Simulation summary

r²SCAN gives Pd4AcEu in F-43m, cubic a color coordinate L* of 79, an a* of 1, a color parameter b* of 8 and a chroma (C*_ab) of 8.

r²SCAN predicts that YMnFeB2 in I-4m2 has a color coordinate L* of 73, an a* of 4, a color parameter b* of 3 and a chroma (C*_ab) of 5.

r²SCAN predicts that NiP2 in Pnnm has a color coordinate L* of 79, an a* of 2, a color parameter b* of -1 and a chroma (C*_ab) of 2.

r²SCAN gives Pt3Sc2Y in P4/mmm, tetragonal a color coordinate L* of 78, an a* of -5, a color parameter b* of 24 and a chroma (C*_ab) of 25.

r²SCAN gives BiPd6Ca12 in Im-3, cubic a color coordinate L* of 74, an a* of -7, a color parameter b* of -1 and a chroma (C*_ab) of 7.

r2SCAN+rVV10 gives AgBaSe2 in P4/nmm, tetragonal a color coordinate L* of 45, an a* of 12, a color parameter b* of -10 and a chroma (C*_ab) of 16.

r²SCAN predicts that Zn17AgZr in R3m, rhombohedral has a color coordinate L* of 84, an a* of 0.00, a color parameter b* of -2 and a chroma (C*_ab) of 2.

r2SCAN+rVV10 gives Bi2Ca in Cmcm, orthorhombic a color coordinate L* of 80, an a* of 5, a color parameter b* of 1 and a chroma (C*_ab) of 5.

r²SCAN gives SnMg4Sb in P4/mmm, tetragonal a color coordinate L* of 69, an a* of -4, a color parameter b* of -12 and a chroma (C*_ab) of 12.

r²SCAN predicts that TaInNiSe3 in P21/m, monoclinic has a color coordinate L* of 70, an a* of -3, a color parameter b* of -1 and a chroma (C*_ab) of 3.

r²SCAN predicts that GaIrEr in Pnma, orthorhombic has a color coordinate L* of 77, an a* of 0.00, a color parameter b* of 1 and a chroma (C*_ab) of 1.

r²SCAN gives CeAsSe in Pnma, orthorhombic a color coordinate L* of 70, an a* of -4, a color parameter b* of 2 and a chroma (C*_ab) of 4.

r²SCAN gives MgTa3S6 in P6322 a color coordinate L* of 63, an a* of 2, a color parameter b* of -7 and a chroma (C*_ab) of 7.

r²SCAN predicts that InAgPdY in F-43m, cubic has a color coordinate L* of 78, an a* of 5, a color parameter b* of 31 and a chroma (C*_ab) of 31.

r²SCAN gives RhTiSc in P4/nmm, tetragonal a color coordinate L* of 80, an a* of 0.00, a color parameter b* of 11 and a chroma (C*_ab) of 11.

r²SCAN predicts that GaAgCaSr in F-43m, cubic has a color coordinate L* of 74, an a* of -4, a color parameter b* of -6 and a chroma (C*_ab) of 7.

r²SCAN predicts that Y12Ni5Sn in Immm has a color coordinate L* of 77, an a* of 0.00, a color parameter b* of 1 and a chroma (C*_ab) of 1.

r²SCAN predicts that NiTaGe in P4/nmm, tetragonal has a color coordinate L* of 76, an a* of 1, a color parameter b* of -1 and a chroma (C*_ab) of 1.

r²SCAN gives GaPtO2 in R-3m, rhombohedral a color coordinate L* of 61, an a* of 8, a color parameter b* of -2 and a chroma (C*_ab) of 8.

r²SCAN predicts that Ca2Mg6Zn3 in P-62m has a color coordinate L* of 90, an a* of 6, a color parameter b* of 8 and a chroma (C*_ab) of 10.

r²SCAN predicts that Ni3SrGe2 in C2/m, monoclinic has a color coordinate L* of 76, an a* of 2, a color parameter b* of 9 and a chroma (C*_ab) of 9.

r²SCAN gives In6PdCa2 in P-3m1, trigonal a color coordinate L* of 84, an a* of 3, a color parameter b* of 7 and a chroma (C*_ab) of 7.

r2SCAN+rVV10 predicts that MgLa3Ba3Te8 in R-3m, rhombohedral has a color coordinate L* of 55, an a* of -2, a color parameter b* of -8 and a chroma (C*_ab) of 8.

r²SCAN predicts that Ga8AuY2 in P4/mmm, tetragonal has a color coordinate L* of 86, an a* of -1, a color parameter b* of 0.00 and a chroma (C*_ab) of 1.

r²SCAN gives Al3PtZr3Ge2 in P-62m, hexagonal a color coordinate L* of 77, an a* of 4, a color parameter b* of 6 and a chroma (C*_ab) of 7.

r²SCAN gives Ir4TaMg3 in P4/mmm, tetragonal a color coordinate L* of 79, an a* of -5, a color parameter b* of 3 and a chroma (C*_ab) of 6.

r²SCAN gives Sr2Rh2Zn3 in C2/m a color coordinate L* of 78, an a* of 0.00, a color parameter b* of 4 and a chroma (C*_ab) of 4.

r²SCAN predicts that Ni8GeP2 in Immm, orthorhombic has a color coordinate L* of 79, an a* of 1, a color parameter b* of 9 and a chroma (C*_ab) of 9.

r2SCAN+rVV10 predicts that RaAsF in Cmcm, orthorhombic has a color coordinate L* of 50, an a* of 30, a color parameter b* of 7 and a chroma (C*_ab) of 30.

r²SCAN predicts that Pt4Pd5Ge4 in I4/m, tetragonal has a color coordinate L* of 79, an a* of 1, a color parameter b* of 5 and a chroma (C*_ab) of 5.

r²SCAN predicts that GaZn2SrSi in I4mm, tetragonal has a color coordinate L* of 75, an a* of 1, a color parameter b* of -4 and a chroma (C*_ab) of 4.

r²SCAN gives Pt2Pd5Zr in Pbam, orthorhombic a color coordinate L* of 84, an a* of 0.00, a color parameter b* of 5 and a chroma (C*_ab) of 5.